Task: estimate the PET-MAD-S 1.6 (machine-learned potential) result for Li₂CdZnSb₂ (R3m).
Answer: shear modulus (VRH average) 27.50 GPa, polycrystalline Young's modulus (Hill) 67.75 GPa, C11 81.77 GPa, C12 23.74 GPa, C13 19.51 GPa and C33 89.98 GPa